| crystal | space group | system | theory | heat of formation [eV per atom] | experimental value |
|---|---|---|---|---|---|
| InTiO3 | No. 162 | - | r2SCAN meta-GGA | -2.6 | - |
| YBiTe | No. 129 | - | r2SCAN meta-GGA | -1.2 | - |
| Nb2AuC | P63/mmc | - | r2SCAN meta-GGA | -0.5 | - |
| Lu2RhIr | No. 38 | - | r2SCAN meta-GGA | -0.9 | - |
| Sc2ZrN3 | No. 164 | - | r2SCAN meta-GGA | -2.1 | - |
| Ti2TaB4 | No. 25 | - | r2SCAN meta-GGA | -1.0 | - |
| AgHgAuI4 | I-4 | - | r²SCAN+rVV10 | -0.2 | - |
| AgCdAl8 | No. 99 | - | r2SCAN meta-GGA | 0.0 | - |
| Pd5InSb | No. 123 | - | DFT (PBE) | -0.5 | - |
| NaLiTe | Pnma | - | HSE06+D3 | -1.2 | - |
| antiferroelectric orthorhombic PbHfO3 | - | - | r2SCAN meta-GGA | -2.8 | - |
| beta-SnF2 | - | - | rev-vdW-DF2 | -2.4 | SnF2 (monoclinic, C2/c): formation enthalpy -649 kJ/mol |
| CaTi5Pd2 | P4/mmm | - | r2SCAN meta-GGA | -0.3 | - |
| RbIrAs | No. 129 | - | r2SCAN meta-GGA | -0.5 | - |
| YNbC2 | No. 187 | - | r2SCAN meta-GGA | -0.5 | - |
| CaWN3 | P1 | - | DFT (PBEsol) | -0.7 | - |
| Sc3TlC | Pm-3m | - | r2SCAN meta-GGA | -0.8 | - |
| Ti3B4Sb | No. 187 | - | r2SCAN meta-GGA | -0.9 | - |
| ordered CuI0.5Cl0.5 | No. 122 | - | r²SCAN+rVV10 | -0.4 | - |
| Li2CaSbH | No. 123 | - | HSE06 hybrid DFT | -0.7 | - |
| ThCuGeP | No. 129 | - | r2SCAN meta-GGA | -0.8 | - |
| Sr2Pb2Ti3O10 | No. 44 | - | rev-vdW-DF2 | -2.8 | - |
| LiCuZnSi | F-43m | - | DFT (PBE) | -0.1 | - |
| CuTlInGa3 | P4/nmm | no spin | r2SCAN meta-GGA | 0.0 | - |
| ordered In0.5Al0.5Se | No. 140 | - | r²SCAN+rVV10 | -0.8 | - |
| ThSe2 | No. 189 | - | rev-vdW-DF2 | -1.8 | - |
| rock-salt ThSb | - | - | r2SCAN meta-GGA | -1.1 | - |
| PbSn4SiO4(PO4)2 | No. 4 | - | r²SCAN+rVV10 | -2.0 | - |
| ZnTeO3 | No. 173 | - | r2SCAN meta-GGA | -1.3 | ZnTeO3 (Pbca): formation enthalpy -717.4 kJ/mol, or -1.487 eV/atom (crystalline) |
| Hg9Se | No. 166 | - | r²SCAN+rVV10 | 0.0 | - |
| CaHgOBr2 | No. 11 | - | r²SCAN+rVV10 | -1.7 | - |
| HgGa2Se2 | No. 164 | - | r²SCAN+rVV10 | -0.5 | - |